{"formula": "TiCoIrGe", "sg": "I-4m2", "xc": "r²SCAN", "lightness (L*)": 79, "colour parameter a*": 3, "b*": 0.00, "chroma (C*ab)": 3}
{"formula": "Rb2H2Te", "sg": "C2/c", "xc": "r2SCAN+rVV10", "nearest-neighbour H–H distance [angstrom]": 0.75, "minimum rubidium–hydrogen bond distance d_min [angstrom]": 3.44, "minimum rubidium–tellurium bond distance d_min [angstrom]": 3.64}